Simulation summary

Formula	Space group	Case	Method	Remark	Result
the aqueous cleavage of the Ga-P bond of Ga(OH)2(H2O)-PH2 (a cluster model of GaP) by water	-	3 further explicit waters, in pure water, hydrolysis	r2SCAN-D4/SMD//B3LYP-D4	this method missed its lab check; includes the metal's uptake of water; the metal may hold too few waters	ΔG(separated reactants → reactant complex) at 25 °C -16.8 kJ/mol; Gibbs free energy of the first transition state (H transfer) relative to the separated reactants at 25 °C 38.2 kJ/mol; G_INT − ΣG(isolated reactants) at 25 °C for the intact-bond intermediate with nothing new on the metal apart from water -2.9 kJ/mol; G(product complex) − G(separated reactants) at 25 °C -16.3 kJ/mol
single N-for-O substitution in an amorphous oxide with cation composition In:Ga:Zn = 1:2:1	-	O site originally coordinated by Ga (1.86 Å) and two In (2.06 and 2.16 Å)	DFT-r2SCAN	a learned potential made the glass; not checked against measurements, and a related check on crystals missed; the RPA puts such levels lower in energy; one site in one model; may include the glass's own relaxation	(+/-) level's depth below the conduction band minimum 0.69 eV
cubic RuAl (ruthenium aluminide)	Pm-3m, No. 221	Ag at the Al position, rich limits from the elemental reference phases or the onset of spontaneous vacancy formation, neglecting secondary compound phases	RPBE on r2SCAN geometries	not checked against measurements	E_sol(Ag), Ru-rich, μ_Ag = E_bulk(Ag) 2.07 eV; E_sol(Ag), Al-rich, μ_Ag = E_bulk(Ag) 3.34 eV
the gas-phase dissociative electron attachment e⁻ + MoF3Cl → MoF2Cl + F⁻	-	-	CCSD(T)//ωB97X-D3(BJ)	not checked against measurements	thermodynamic threshold energy at 0 K 1.17 eV
HCl adsorbed on bare amorphous Al2O3	-	coverage 0.90 per nm², intact	rev-vdW-DF2//r2SCAN+rVV10	not checked against measurements; one small patch, and a learned potential made the glass; at best metastable, as a reacted form is lower in r2SCAN+rVV10	E_slab+ads − E_slab − E_ads,free -0.52 eV
dissociative (e,2e) reaction of gas-phase CH2F2 leading to neutral CH2F and the F⁺ ion	-	-	B2GP-PLYP-D3(BJ)//ωB97X-D3(BJ)	this method's mean absolute error is over its lab check's limit	thermodynamic threshold energy at 0 K 22.37 eV
reactant complex of the gas-phase oxidative addition Ir(Me-amd)(CO) + NH3 → IrH(Me-amd)(NH2)(CO)	-	singlet; Me-amd: N,N'-dimethylacetamidinate	ωB97X-D3(BJ)	-	interatomic distance R(N-H) for the bond cleaved during the reaction 1.02 Å; N-H Mayer bond order (bond broken by the reaction) 0.97; iridium–nitrogen distance for the bond that the reaction forms 2.12 Å; Ir-N Mayer bond order (bond formed by the reaction) 0.52; iridium–hydrogen distance for the bond that the reaction forms 2.65 Å; Ir-H Mayer bond order (bond formed by the reaction) 0.00
amorphous In-Ga-Zn oxide (In:Ga:Zn = 1:1:2)	-	Zn atom (bonded to 4 O; 3.54 Å from the defect) at an O vacancy holding one H (charge -1; as H on metal; the missing O was bonded to 1 In, 1 Ga and 2 Zn; nearest metals Zn at 2.0 Å, Ga at 2.0 Å, In at 2.1 Å, Zn at 2.3 Å and Zn at 3.4 Å)	HSE06 on r2SCAN geometries	such values missed their lab check; a learned potential made the glass; it may ionize in a larger cell; metals trap two of the electrons, and in HSE06 such forms are almost never as stable as charge +1	⁶⁷Zn quadrupolar coupling constant C_Q 26.2 MHz
cubic BAs	F-43m	C on B's site, charge +1, no free-carrier scattering, 1e20 defects/cm³	PBEsol (partly with r2SCAN force constants) + T-matrix and Boltzmann transport	the same calculation in r2SCAN missed its lab check on dopants that give free carriers	mean phonon-defect scattering rate τ⁻¹ at 1.5 THz from the force-constant perturbation VK alone 0.0051 ns⁻¹; mean phonon-defect scattering rate τ⁻¹ at 2 THz from the force-constant perturbation VK alone 0.020 ns⁻¹; mean phonon-defect scattering rate τ⁻¹ at 3 THz from the force-constant perturbation VK alone 0.16 ns⁻¹; mean phonon-defect scattering rate τ⁻¹ at 4 THz from the force-constant perturbation VK alone 1.3 ns⁻¹; mean phonon-defect scattering rate τ⁻¹ at 6 THz from the force-constant perturbation VK alone 5.2 ns⁻¹; mean phonon-defect scattering rate τ⁻¹ at 8 THz from the force-constant perturbation VK alone 6.6 ns⁻¹
zinc-blende gallium antimonide	-	H_i diffusion, path: the lowest for long-range travel, charge +1	DFT-r2SCAN	a rival form or path lies close; not checked against measurements	lowest principal value of the elastic dipole difference, saddle point minus orientation-averaged ground state (positive = expansive) -3.1 eV; middle principal value of the elastic dipole difference between the transition state and the orientational average of the ground state, positive for expansion -1.5 eV; largest principal value of the saddle-point elastic dipole tensor relative to the orientationally averaged ground-state dipole tensor (positive for lattice expansion) -0.5 eV
amorphous SiO2 surface with an OH density of 4.1 nm⁻²	-	reaction [C4H10O3P]* + Ru(chd)(CO)3 → [C4H10O3P]Ru(chd)(CO)2* + CO (Ru(chd)(CO)3 = tricarbonyl(1,3-cyclohexadiene)ruthenium) at a full inhibitor layer of butylphosphonic acid (bound by BuPO3H2 + OH* → PC4H10O3* + H2O; 3.4 per nm²), less one molecule per cell,, in-plane cell area 1.45 nm², pressure of the gas 10 Pa	transition-state theory on optB88-vdW//r2SCAN+rVV10	not checked against measurements; no saddle was found; one patch of a glass that a learned potential made; the products lie above the transition state; the slab has a lower form; with estimated vibrations	base-10 logarithm of the per-site net rate in s⁻¹ at 150 °C, assuming no competing reactions -4.8; base-10 logarithm of the per-site net rate in s⁻¹ at 250 °C, assuming no competing reactions -3.9; base-10 logarithm of the per-site net rate in s⁻¹ at 350 °C, assuming no competing reactions -3.2
oxygen vacancy in amorphous In–Ga–Zn–O (In:Ga:Zn = 3:1:2)	-	number of atoms: 168, sample index: 6, Fermi level: CBM, reference: ½O2	HSE06 (relaxed in HSE06)	a learned potential made the glass; not checked against measurements	formation energy at the most stable site in charge state +2 1.68 eV